{"compound": "O5Te2", "space_group": "No. 4", "system": "Sb dopant on a Te site (Sb(Te))", "method": "the study of a defect (r²SCAN, against HSE06's band edges, with one trapped carrier's self-interaction removed)", "defect's formation energy in mid-gap, under the growth that favours it [eV]": 0.66}
{"compound": "BaMgO2", "space_group": "P3121", "system": "interstitial Li", "method": "the study of a defect (r²SCAN, against HSE06's band edges)", "defect's formation energy in mid-gap, under the growth that favours it [eV]": -0.47, "interstitial's formation energy in mid-gap, from its element [eV]": -0.71}
{"compound": "Cd3SSe2", "space_group": "No. 9", "system": "interstitial C (C(i))", "method": "the study of a defect (r²SCAN+rVV10, against HSE06's band edges)", "defect's formation energy in mid-gap, under the growth that favours it [eV]": 4.63, "interstitial's formation energy in mid-gap, from its element [eV]": 4.63}
{"compound": "cubic In2O3", "system": "interstitial Cl (Cl(i))", "method": "the study of a defect (r²SCAN, against HSE06's band edges)", "defect's formation energy in mid-gap, under the growth that favours it [eV]": 4.62, "interstitial's formation energy in mid-gap, from its element [eV]": 3.42}
{"compound": "olivine-type GeMg2S4", "system": "Co dopant on a Ge site (Co(Ge))", "method": "the study of a defect (r²SCAN, against HSE06's band edges)", "defect's formation energy in mid-gap, under the growth that favours it [eV]": 1.52, "defect's formation energy in mid-gap on its cheapest site, under the growth that favours it [eV]": 1.52}
{"compound": "FeSi-type RuSi", "space_group": "P213", "system": "interstitial Al", "method": "the study of a defect (r²SCAN, against HSE06's band edges)", "defect's formation energy in mid-gap, under the growth that favours it [eV]": 5.57, "interstitial's formation energy in mid-gap, from its element [eV]": 4.49}
{"compound": "hexagonal Al4C4Si", "system": "interstitial H (H(i))", "method": "the study of a defect (r²SCAN, against HSE06's band edges)", "defect's formation energy in mid-gap, under the growth that favours it [eV]": 1.25}
{"compound": "Bi3S6Sc", "space_group": "No. 148", "system": "Fe dopant on a Sc site (Fe(Sc))", "method": "the study of a defect (r²SCAN, against HSE06's band edges)", "defect's formation energy in mid-gap, under the growth that favours it [eV]": 0.42}
{"compound": "coesite (O2Si)", "system": "interstitial Li (Li(i))", "method": "the study of a defect (r²SCAN, against HSE06's band edges, with one trapped carrier's self-interaction removed)", "defect's formation energy in mid-gap, under the growth that favours it [eV]": 0.26, "mid-gap cost of interstitial Li from its element [eV]": -1.23}
{"compound": "AgInS5Zn3", "space_group": "No. 1", "system": "interstitial Cl (Cl(i))", "method": "the study of a defect (r²SCAN, against HSE06's band edges)", "defect's formation energy in mid-gap, under the growth that favours it [eV]": 2.37, "interstitial's formation energy in mid-gap, from its element [eV]": 1.17}
{"compound": "O24Ti7Zr5", "space_group": "No. 7", "system": "interstitial Li (Li(i))", "method": "the study of a defect (r²SCAN, against HSE06's band edges, with one trapped carrier's self-interaction removed)", "defect's formation energy in mid-gap, under the growth that favours it [eV]": -0.55, "interstitial's formation energy in mid-gap, from its element [eV]": -2.30}
{"compound": "Ga3AlP4", "space_group": "I-42m", "system": "Ni on Ga's site", "method": "the study of a defect (r²SCAN, against HSE06's band edges)", "defect's formation energy in mid-gap, under the growth that favours it [eV]": 1.40, "defect's formation energy in mid-gap on its cheapest site, under the growth that favours it [eV]": 1.39}
{"compound": "Al7BN8", "space_group": "Cm", "system": "interstitial Mg", "method": "the study of a defect (r²SCAN, against HSE06's band edges)", "defect's formation energy in mid-gap, under the growth that favours it [eV]": 2.40, "interstitial's formation energy in mid-gap, from its element [eV]": 2.40}
{"compound": "AsMgPSn", "space_group": "No. 24", "system": "Sn antisite on the Mg site (Sn(Mg))", "method": "the study of a defect (r²SCAN, against HSE06's band edges, with one trapped carrier's self-interaction removed)", "defect's formation energy in mid-gap, under the growth that favours it [eV]": 0.44}
{"compound": "As3Cd2PSi2", "space_group": "No. 5", "system": "interstitial Cu (Cu(i))", "method": "the study of a defect (r²SCAN, against HSE06's band edges)", "defect's formation energy in mid-gap, under the growth that favours it [eV]": 1.32, "interstitial's formation energy in mid-gap, from its element [eV]": 1.28}
{"compound": "Ca2N4SrW", "space_group": "No. 61", "system": "Na dopant on a Ca site (Na(Ca))", "method": "the study of a defect (r²SCAN, against HSE06's band edges, with one trapped carrier's self-interaction removed)", "defect's formation energy in mid-gap, under the growth that favours it [eV]": 0.58}
{"compound": "Zr2ON2", "space_group": "C2/m", "system": "Bi on Zr's site", "method": "the study of a defect (r²SCAN, against HSE06's band edges)", "defect's formation energy in mid-gap, under the growth that favours it [eV]": 4.08}
{"compound": "triclinic CaO5Si2", "system": "interstitial Zn (Zn(i))", "method": "the study of a defect (r²SCAN, against HSE06's band edges)", "defect's formation energy in mid-gap, under the growth that favours it [eV]": 4.00, "interstitial's formation energy in mid-gap, from its element [eV]": 4.00}
{"compound": "2H-InSe", "space_group": "No. 194", "system": "interstitial F (F(i))", "method": "the study of a defect (r²SCAN+rVV10, against HSE06's band edges)", "defect's formation energy in mid-gap, under the growth that favours it [eV]": 0.43, "interstitial's formation energy in mid-gap, from its element [eV]": -3.16}
{"compound": "CdHg2MgS4", "space_group": "No. 121", "system": "interstitial Zn (Zn(i))", "method": "the study of a defect (r²SCAN+rVV10, against HSE06's band edges)", "defect's formation energy in mid-gap, under the growth that favours it [eV]": 0.79, "interstitial's formation energy in mid-gap, from its element [eV]": -0.68}
{"compound": "AsInSeZn", "space_group": "No. 160", "system": "Ge dopant on an As site (Ge(As))", "method": "the study of a defect (r²SCAN+rVV10, against HSE06's band edges)", "defect's formation energy in mid-gap, under the growth that favours it [eV]": 0.91}
{"compound": "cubic AsIn", "space_group": "No. 216", "system": "interstitial Zn (Zn(i))", "method": "the study of a defect (r²SCAN+rVV10, against HSE06's band edges)", "defect's formation energy in mid-gap, under the growth that favours it [eV]": 0.81, "interstitial's formation energy in mid-gap, from its element [eV]": 0.81}
{"compound": "Ca3O8Ta2", "space_group": "No. 88", "system": "interstitial Zn (Zn(i))", "method": "the study of a defect (r²SCAN, against HSE06's band edges)", "defect's formation energy in mid-gap, under the growth that favours it [eV]": 1.45, "interstitial's formation energy in mid-gap, from its element [eV]": 1.45}
{"compound": "Cd2S3Zn", "space_group": "No. 44", "system": "Ag dopant on a Cd site (Ag(Cd))", "method": "the study of a defect (r²SCAN, against HSE06's band edges, with one trapped carrier's self-interaction removed)", "defect's formation energy in mid-gap, under the growth that favours it [eV]": 0.47}